## Y2Ir3Al5 [Ibam]
r2SCAN results
bulk modulus B: 140 GPa

## orthorhombic calcium titanate
derived from the study of a defect (r2SCAN, against HSE06's band edges), and from the study of self-trapping (r2SCAN, with the carrier's self-interaction removed) results
energy to replace an electron hole with H⁺: -1.28 eV

## Ti16Fe15Sb [Fm-3m]
r2SCAN results
shear modulus of elasticity: 56 GPa
elastic modulus (E): 142 GPa

## Fr3As2Cl9 [Pnma]
r2SCAN results
net spin moment: 0.0 μB/atom